Simulation summary

Task: estimate the PBEsol ΔSCF on r2SCAN+rVV10 geometries result for a Cl atom (bonded to Mo, and to In of the surface) of intact adsorbed MoO2Cl2 on bare In₀.₅Ga₀.₅As(110) surface (coverage 0.69 per nm²) (remark: its lab check passed, but had no case like this; the alloy is an ordered stand-in).
Answer: Cl 2p3/2 BE (vs. E_vac of the adsorbate-free surface, one-point calibration to experiment) 203.63 eV

Task: estimate the HSE06 ΔSCF on r2SCAN+rVV10 geometries result for a Cl atom (bonded to 2 Ga of the surface) of reacted HfCl4 (split into Cl3Hf (on Ga and O) and Cl (on Ga)) on adsorbate-free β-Ga₂O₃(010) (coverage 0.73 per nm²) (remark: its lab check passed, but had no case like this; the surface is metastable, as it has a lower form; other products may be lower).
Answer: Cl 2p3/2 BE (vs. E_vac of the adsorbate-free surface, one-point calibration to experiment) 205.68 eV

Q: What does HSE06 ΔSCF on r2SCAN+rVV10 geometries give for a Cl atom (in Cl3Si; bonded to Si; one of 3 alike) of reacted SiCl4 (split into Cl3Si (on O) and Cl (on La)) on hydroxylated (0001) slab of hexagonal La₂O₃ (OH coverage: 10.0 nm⁻²) (coverage 0.83 per nm²) (remark: its lab check passed, but had no case like this; one of several forms of this termination; the surface is metastable, as it has a lower form; other products may be lower; a little less sure, as it converged slowly)?
A: The Cl 2p3/2 BE (vs. E_vac of the adsorbate-free surface, one-point calibration to experiment) is 203.79 eV.

Q: What does RPBE ΔSCF on r2SCAN+rVV10 geometries give for a Cl atom (bonded to P; one of 3 alike) of intact adsorbed PCl3 on bare C54-TiSi2(001) (coverage 0.64 per nm²) (remark: its lab check passed, but had no case like this; the thin slab distorts; the surface is metastable, as it has a lower form; at best metastable, as a reacted form is lower)?
A: The Cl 2p3/2 core-level binding energy relative to E_F (calibrated against one experimental peak) is 199.22 eV.

Q: What does PBEsol ΔSCF on r2SCAN+rVV10 geometries give for a Cl atom (in Cl4Ta; bonded to Ta; one of 2 alike) of the adsorbed product of the step O-H* + TaCl5 → O-TaCl4* + HCl on amorphous HfO2 with 6.7 OH per nm² (coverage 0.84 per nm²) (remark: its lab check passed, but had no case like this; one small patch, and a learned potential made the glass; the product may have lower forms)?
A: The Cl 2p3/2 BE (vs. E_vac of the adsorbate-free surface, one-point calibration to experiment) is 203.44 eV.

Task: estimate the HSE06 ΔSCF on r2SCAN+rVV10 geometries result for a Cl atom (bonded to Al; accepting an H bond from O; one of 2 alike) of intact adsorbed AlCl3 on α-quartz SiO₂(10-10) bearing 7.6 vicinal Si-OH per nm² (coverage 0.76 per nm²) (remark: its lab check passed, but had no case like this).
Answer: Cl 2p3/2 BE (vs. E_vac of the adsorbate-free surface, one-point calibration to experiment) 205.04 eV

Q: What does r2SCAN ΔSCF on r2SCAN+rVV10 geometries give for a Cl atom (in Cl3Hf; bonded to Hf; Cl-Hf 2.38 Å; one of 2 alike) of the adsorbed product of the step S-H* + HfCl4 → S-HfCl3* + HCl on Ge(100)(2×1) with 0.5 ML SH and 0.5 ML H paired on each dimer, with SH confined to one side of the row (coverage 0.78 per nm²) (remark: its lab check passed, but had no case like this; the product may have lower forms)?
A: The Cl 2p3/2 BE (vs. E_vac of the adsorbate-free surface, one-point calibration to experiment) is 203.58 eV.

Q: What does PBEsol ΔSCF on r2SCAN+rVV10 geometries give for a Cl atom (bonded to O of the surface) of reacted Cl2 (split into Cl (on O) and Cl (on In)) on clean In₂O₃(111) (bixbyite, space group Ia-3) (coverage 0.56 per nm²) (remark: its lab check passed, but had no case like this; other products may be lower; less sure, as electrons probably drifted into a level that the hole pulls down)?
A: The Cl 2p3/2 BE (vs. E_vac of the adsorbate-free surface, one-point calibration to experiment) is 205.36 eV.

Q: What does PBEsol ΔSCF on r2SCAN+rVV10 geometries give for a Cl atom (bonded to Mo; one of 2 alike) of intact adsorbed MoO2Cl2 on OH-terminated AlN(0001) with H₂O replacing OH on one in four of the top Al atoms (coverage 1.00 per nm²) (remark: its lab check passed, but had no case like this; the slab has an unscreened polarization field; the surface is metastable, as it has a lower form; the slab's own field lowers the top's lines by roughly 0.55 eV against the substrate's; less sure, as electrons probably drifted into a level that the hole pulls down)?
A: The Cl 2p3/2 BE (vs. E_vac of the adsorbate-free surface, one-point calibration to experiment) is 203.85 eV.

Q: What does PBEsol ΔSCF on HSE06 geometries give for an added Cl atom (bonded to 1 Ga at 2.48 Å, 1 In at 2.60 Å and 1 Zn at 2.62 Å; 1.8 Å into the amorphous InGaZnO4 from the interface) at an O vacancy with added 2 Cl (charge 0; 0.9 Å into the amorphous InGaZnO4 from the interface) in a stack of a-Al₂O₃/a-InGaZnO₄ stack (remark: atoms' shifts narrowly missed their lab check; one small model of the interface; includes a wider rearrangement of the stack)?
A: The Cl 2p3/2 photoelectron binding energy E_b (from the a-InGaZnO₄ valence-band top, scale anchored to one experimental line) is 197.08 eV.

Q: What does HSE06 ΔSCF on r2SCAN+rVV10 geometries give for a Cl atom (in Cl3H5HfN3Ti; bonded to Ti; accepting 2 H bonds from N) of the adsorbed product of the step Hf-N-H* + TiCl4 → Hf-N-TiCl3* + HCl (earlier: HfCl4 binds at N-H and loses Cl as HCl, then NH3 replaces the grafted group's Cl with NH2, releasing HCl (three times)) on (0001) surface of β-Si₃N₄ with NH₂ and NH coverages of 6.0 and 6.0 nm⁻² (coverage 0.67 per nm²) (remark: its lab check passed, but had no case like this; the product may have lower forms)?
A: The Cl 2p3/2 BE (vs. E_vac of the adsorbate-free surface, one-point calibration to experiment) is 201.25 eV.

Q: What does RPBE ΔSCF on r2SCAN+rVV10 geometries give for a Cl atom (in Cl4Mo; bonded to Mo, and to 3 Nb of the surface; one of 4 alike) of the adsorbed product of the step MoCl5 → MoCl4* + Cl* on clean Nb(110) (coverage 0.81 per nm²) (remark: its lab check passed, but had no case like this; the product may have lower forms)?
A: The Cl 2p3/2 core-level binding energy relative to E_F (calibrated against one experimental peak) is 200.00 eV.

Task: estimate the PBEsol ΔSCF on r2SCAN+rVV10 geometries result for a Cl atom (in Cl2Si; bonded to Si; one of 2 alike) of the adsorbed product of the step O-H* + O-SiCl3* → (O)2SiCl2* + HCl (earlier: SiCl4 binds at O-H and loses Cl as HCl) on amorphous InGaZnO4 with 6.9 OH per nm² (coverage 0.86 per nm²) (remark: its lab check passed, but had no case like this; one small patch, and a learned potential made the glass; the surface is metastable, as it has a lower form; the product may have lower forms).
Answer: Cl 2p3/2 BE (vs. E_vac of the adsorbate-free surface, one-point calibration to experiment) 204.77 eV

Task: estimate the PBEsol ΔSCF on r2SCAN+rVV10 geometries result for a Cl atom (in Cl4W; bonded to W, and to Co of the surface; one of 2 alike) of reacted WCl6 (split into Cl4W (on Co) and 2 × Cl (on Co)) on clean Co(0001) (coverage 1.19 per nm²) (remark: its lab check passed, but had no case like this; other products may be lower).
Answer: Cl 2p3/2 core-level binding energy relative to E_F (calibrated against one experimental peak) 198.64 eV

Task: estimate the RPBE ΔSCF on r2SCAN+rVV10 geometries result for a Cl atom (in Cl2HSi; bonded to Si, and to Cu of the surface) of reacted SiHCl3 (split into Cl2HSi (on Cu) and Cl (on Cu)) on bare Cu(100) (coverage 0.99 per nm²) (remark: its lab check passed, but had no case like this; other products may be lower).
Answer: Cl 2p3/2 core-level binding energy relative to E_F (calibrated against one experimental peak) 198.97 eV

Q: What does HSE06 ΔSCF on r2SCAN+rVV10 geometries give for a Cl atom (bonded to Si; one of 2 alike) of intact adsorbed SiHCl3 on (0001)-oriented wurtzite-phase ZnO, surface-hydroxylated to 5.6 bridging OH groups/nm² (coverage 0.92 per nm²) (remark: its lab check passed, but had no case like this; the slab has an unscreened polarization field; the slab's own field lowers the top's lines by roughly 0.2 eV against the substrate's; at best metastable, as a reacted form is lower; a bond of the surface opens)?
A: The Cl 2p3/2 BE (vs. E_vac of the adsorbate-free surface, one-point calibration to experiment) is 202.59 eV.